* InGaZnO4 (P2/m), Mg on Zn's site next to interstitial H, Ga and Zn ordered in rows, charge +1, atom: Mg with 5 O at 1.94 to 2.16 Å, part of the defect: HSE06 ΔSCF on r2SCAN geometries (remark: such values missed their lab check, which had only other elements; the frozen core may make Mg's shifts 10 to 20% too large) core-level Mg 2p binding-energy shift (relative to Mg on Zn's site at charge 0) 0.67 eV
* rock-salt MgO, interstitial H atom (Hᵢ), charge -1, atom: Mg with 6 O at 1.97 to 2.13 Å, 3.5 Å from the defect: r2SCAN ΔSCF (remark: such values missed their lab check, which had only other elements; the frozen core may make Mg's shifts 10 to 20% too large) core-level Mg 2p binding-energy shift (relative to the perfect crystal) -0.61 eV, initial-state part of the Mg 2p shift (relative to the perfect crystal) -0.58 eV, final-state (screening) part of the Mg 2p shift (relative to the perfect crystal) -0.03 eV
* alpha-quartz O₂Si, K–Mg defect pair (Kᵢ–Mg_{Si}), charge -1, atom: Mg with 4 O at 1.85 to 1.95 Å, part of the defect: r2SCAN ΔSCF (remark: such values missed their lab check, which had only other elements; the frozen core may make Mg's shifts 10 to 20% too large) core-level Mg 2p binding-energy shift (relative to Mg on Si's site at charge -2) 1.39 eV, initial-state part of the Mg 2p shift (relative to Mg on Si's site at charge -2) 1.38 eV, final-state (screening) part of the Mg 2p shift (relative to Mg on Si's site at charge -2) 0.01 eV
* wurtzite ZnO (P63mc), F on O's site next to Mg on Zn's site, charge +1, atom: Mg with 3 O at 1.93 to 1.94 Å and 1 F at 1.97 Å, part of the defect: HSE06 ΔSCF on r2SCAN geometries (remark: such values missed their lab check, which had only other elements; the frozen core may make Mg's shifts 10 to 20% too large) core-level Mg 2p binding-energy shift (relative to Mg on Zn's site at charge 0) 1.03 eV